Within r2SCAN, the (10-11) facet of TiBi (space group #194) (terminated by a half layer of Ti over Bi) is found to have a work function of 4.2 eV.
Within r2SCAN, the (001) surface of NbPt2Zn (space group P4/mmm) (ending in Pt over Nb) is found to have a work function of 4.5 eV.
Within r2SCAN, the (0001) facet of SrHg₃ (space group #194) (terminated by SrHg₃ over SrHg₃) is found to have a work function of 3.5 eV.
The (101) surface of YZrAs (space group I4/mmm) (ending in half a plane of Y over As) was studied in r2SCAN, where its work function equals 3.5 eV.
The (401) facet of W₃Al₈ (space group #12) (terminated by W₃Al₈ over W₃Al₈) was studied in r2SCAN, where its work function equals 4.3 eV.
Within r2SCAN, the (110) surface of A15 Nb3Pt (space group Pm-3n) (ending in Nb over Nb and Pt) is found to have a work function of 4.0 eV.
Within r2SCAN, the (010) facet of Ba₂SrPt (space group #52) (terminated by a half layer of Sr over Ba) is found to have a work function of 2.3 eV.
The (10-11) surface of PbTaS2 (space group P63/mmc) (ending in half a plane of Pb over S) was studied in r2SCAN, where its work function equals 4.4 eV.
Within r2SCAN, the (111) facet of SrCaCuSi₃ (space group #69) (terminated by CuSi over SrCa) is found to have a work function of 3.3 eV.
The (100) facet of Sc₅Ag₄Zn (space group #123) (terminated by 4 Ag (out of Ag₄Zn) over 5 Sc) was studied in r2SCAN, where its work function equals 4.0 eV.
The (001) facet of Mg₂Rh₃Zn (space group #65) (terminated by Mg₂Zn over 3 Rh) was studied in r2SCAN, where its work function equals 3.1 eV.
The (110) facet of Co₃ZnGa₂ (space group #123) (terminated by Co₃ZnGa₂ over Co₃ZnGa₂) was studied in r2SCAN, where its work function equals 4.5 eV.
The (001) surface of BaPdSn3 (space group I4mm) (ending in Ba over Sn) was studied in r2SCAN, where its work function equals 2.1 eV.
Within r2SCAN, the (110) facet of Y₄Ge₃ (space group #220) (terminated by YGe over 2 Y) is found to have a work function of 3.4 eV.
Within r2SCAN, the (11-20) surface of FeGa (space group R-3m) (ending in 2 Ga over Fe2Ga2) is found to have a work function of 4.6 eV.
The (011) facet of TaW₂Mo (space group #71) (terminated by Ta over W) was studied in r2SCAN, where its work function equals 3.8 eV.
The (110) surface of AuBe12 (space group I4/mmm) (ending in 2 Be over 2 Be and 2 Be) was studied in r2SCAN, where its work function equals 4.3 eV.
Within r2SCAN, the (10-11) facet of Al₂Ti₅N₃ (space group #166) (terminated by Al over Ti, Ti, N, N and Ti) is found to have a work function of 3.9 eV.
The (10-11) facet of Ce₅AgSn₃ (space group #193) (terminated by Sn over Ce) was studied in r2SCAN, where its work function equals 3.2 eV.
The (101) facet of V₆MoMn (space group #123) (terminated by 2 V over 2 V and MoMn) was studied in r2SCAN, where its work function equals 3.7 eV.
The (101) facet of Ca₂Pd₂Sb (space group #15) (terminated by Pd over Ca) was studied in r2SCAN, where its work function equals 3.6 eV.
Within r2SCAN, the (0001) facet of MnBe₂ (space group #194) (terminated by 3 Be over Mn) is found to have a work function of 4.8 eV.
Within r2SCAN, the (101) surface of YbNi2B2C (space group I4/mmm) (ending in Ni over B) is found to have a work function of 4.8 eV.
Within r2SCAN, the (001) surface of HfRh4Zn3 (space group P4/mmm) (ending in 2 Rh over HfZn) is found to have a work function of 4.2 eV.